Computed values

crystal  system  method  remark  result
N dangling bond (backed by three Ga) with added F near the interface of Al2O3 on GaN(0001)  Al2O3/GaN interface 2, nitrogen-polar (000-1) orientation of the GaN, 1.3 Å into the GaN  r²SCAN  one site in one model; a lower structure may be missing; the passivant doesn't stay bonded at the defect; the defect moves or rebonds away from this site; the same calculation in HSE06 missed its lab check  transition level above valence band of GaN (0/-1) 0.69 eV; transition level above valence band of GaN (-1/-2) 1.44 eV
interstitial H near the interface of SiO2 on the polar faces of GaN  2.2 Å into the GaN from interface 2, the N face, (000-1), of GaN against SiO2, bonded to 1 N at charge +1, bonded to 3 Ga at charge -1  HSE  one site in one model; one charge is only metastable; this method missed its lab check  transition level above valence band of GaN (+1/0) 4.42 eV; transition level below conduction band of GaN (+1/0) -1.21 eV; transition level above valence band of amorphous SiO2 (+1/0) 5.48 eV; transition level below conduction band of amorphous SiO2 (+1/0) 1.99 eV
an N vacancy near the interface of Si3N4 on the polar faces of GaN  3.3 Å into the GaN from interface 2, the N face, (000-1), of GaN against Si3N4, at a site bonded to 4 Ga  HSE  one site in one model; this method missed its lab check  transition level above valence band of GaN (+3/+1) 0.66 eV; transition level below conduction band of GaN (+3/+1) 2.55 eV; transition level above valence band of amorphous Si3N4 (+3/+1) 0.39 eV; transition level below conduction band of amorphous Si3N4 (+3/+1) 4.05 eV; transition level above valence band of GaN (+1/0) 2.91 eV; transition level below conduction band of GaN (+1/0) 0.30 eV
interstitial H near the interface of pseudomorphic Al0.25Ga0.75N on GaN(0001)  2.7 Å into the GaN from interface 1, the Ga face, (0001), of GaN against Al0.25Ga0.75N, bonded to 1 N at charge +1, bonded to 3 Ga at charge -1  r²SCAN  one site in one model; its depth differs with its charge; the same calculation in HSE06 missed its lab check  transition level above valence band of GaN (+1/-1) 2.26 eV